{"compound": "Ag2 Au4 Ca1 Sn1", "space_group": "R-3m", "method": "DFT-r2SCAN", "5p-projected electron count per Sn site in the occupied bands": 3.0, "DOS-weighted average of E − E_F over occupied Sn 5p states [eV]": -4.00}
{"compound": "Zr4IrGa", "space_group": "I422", "method": "DFT-r2SCAN", "interband ε_2 at 3 eV": 14, "interband ε_2 at 5 eV": 9.7}
{"compound": "Br2 I4 Ti1 Tl2", "space_group": "C2/m", "method": "r2SCAN+rVV10", "m*_DOS (electrons) [mₑ]": 1.9, "effective DOS N_c (T = 300 K) [cm^-3]": 6.4e+19, "CB1–CB2 separation [eV]": 0.13, "effective mass (holes) [mₑ]": 0.91, "m*_DOS,h [mₑ]": 1.9, "effective density of states at the valence band edge at 300 K [cm^-3]": 6.7e+19}
{"compound": "Si2 Ta3", "space_group": "P4/mbm", "method": "DFT-r2SCAN", "heat of formation [eV/atom]": -0.61}
{"compound": "Co5 La12 Pd1", "space_group": "C2/m", "method": "r2SCAN+rVV10", "4d-projected electron count per Pd site in the occupied bands": 9.1, "DOS-weighted average of E − E_F over occupied Pd 4d states [eV]": -3.92}
{"compound": "MoP2O8", "space_group": "P21212", "method": "r2SCAN + SOC", "spin-splitting energy ΔE (VB) [meV]": 8, "conduction-band spin splitting [meV]": 16, "SOC-induced spin-splitting parameter α (conduction band) [eV Å]": 0.15}
{"compound": "Hf5AuZn4", "space_group": "P4/mmm", "method": "DFT-r2SCAN", "modulus of rigidity (G) [GPa]": 44.5, "modulus of elasticity in tension [GPa]": 120, "negative ratio of transverse to axial strain": 0.35, "mass density [g/cm^3]": 12.5, "K [GPa]": 131, "universal anisotropy index (5G_V/G_R + K_V/K_R − 6)": 2.8}
{"compound": "Mn3 O6 W1", "space_group": "R3", "method": "r2SCAN+U", "magnetic moment per atom [μ_B/atom]": 0.50}
{"compound": "K3ScSb2Se6", "space_group": "C2/m", "method": "r2SCAN + SOC", "spin-splitting energy ΔE (VB) [meV]": 0.00, "α (VB spin splitting) [eV Å]": 0.00, "conduction-band spin splitting [meV]": 0.00, "SOC-induced spin-splitting parameter α (conduction band) [eV Å]": 0.00}
{"compound": "La3GaCrS7", "space_group": "P63", "method": "DFT-r2SCAN", "3d-projected electron count per Cr site in the occupied bands": 4.8, "Cr 3d-band center vs. VBM (occupied states) [eV]": -2.49, "3p-projected electron count per S site in the occupied bands": 4.7, "S 3p-band center vs. VBM (occupied states) [eV]": -3.72}
{"compound": "ZrNi4Sb", "space_group": "F-43m", "method": "DFT-r2SCAN", "closest Ni–Ni contact distance [Å]": 2.42, "shortest Zr–Ni distance [Å]": 2.85, "shortest Ni–Sb distance [Å]": 2.86}
{"compound": "C11H10ClCuN3O2", "space_group": "P-1", "method": "r2SCAN+rVV10", "heat of formation [eV/atom]": -0.21}
{"compound": "Cl1 F1 I1 Np1", "space_group": "R3m", "method": "r2SCAN+rVV10", "electron effective mass [mₑ]": 49.00}
{"compound": "RbReO3S", "space_group": "P21/c", "method": "DFT-r2SCAN", "mass density [g/cm^3]": 4.46}
{"compound": "WRu6Al5", "space_group": "Cmmm", "method": "DFT-r2SCAN", "heat of formation [eV/atom]": -0.69}
{"compound": "Fe3 Ge1 Mg2", "space_group": "P63/mmc", "method": "DFT-r2SCAN", "V_zz(Mg) [×10²¹ V/m²]": -1.14, "Mg quadrupolar asymmetry parameter η_Q": 0.00, "Mg quadrupolar coupling magnitude [MHz]": 5.47, "maximum magnesium nuclear quadrupole resonance (NQR) frequency [MHz]": 1.64, "V_zz(Fe) [×10²¹ V/m²]": -9.09, "Fe quadrupolar asymmetry parameter η_Q": 0.09}